Calculations on a defect pair of a Mg dopant on a Hf site and a W dopant on a Hf site (Mg_Hf–W_Hf) in monoclinic HfO2 in P2_1/c, no. 14 (charge +1, spin 1/2, about C1 symmetry, nucleus: W with 7 O at 1.80 to 2.24 Å, part of the defect, 3.7 Å from the atom with the most spin) with r²SCAN on HSE06 geometries (remark: transition-metal guests' couplings missed their lab check; this charge is never the stable one; the isotropic part lacks core polarization; in a test radical the isotropic part was over 25% off the all-electron value) yield an axial ¹⁸³W hyperfine coupling b (A∥ = a + 2b) of 0.03 MHz.